{"compound": "Pb3O2(CO3)", "space_group": "Pnma", "method": "r²SCAN+rVV10", "electron effective mass m* [m_0]": 0.67}
{"compound": "KTlHgS2", "space_group": "P2/c", "method": "r²SCAN+rVV10", "electron effective mass m* [m_0]": 0.47}